DFT results

1. NaMgAs (space group P6<sub>3</sub>/mmc, No. 194): DFT (PBE) mass per unit volume 2.921 g/cm3, mean nearest-neighbour (NN) spacing 2.824 Å, cell parameter a 4.508 Å, lattice parameter c 7.895 Å, avg. NN distance at the Mg site (3 neighbors) 2.603 Å
2. Ni<sub>2</sub>P<sub>3</sub>O<sub>10</sub> (space group P2<sub>1</sub>/m, No. 11): PBE+U volume per atom 11.7 Å³/atom
3. ordered MoSe<sub>1.75</sub>S<sub>0.25</sub>, nanosheet, under an in-plane biaxial strain of +2%: DFT (PBE) CBM effective mass 0.48 mₑ
4. KLiNb<sub>2</sub>O<sub>6</sub> (space group R32, No. 155), at 16 GPa: DFT (PBEsol) volume per atom 10.8 Å³/atom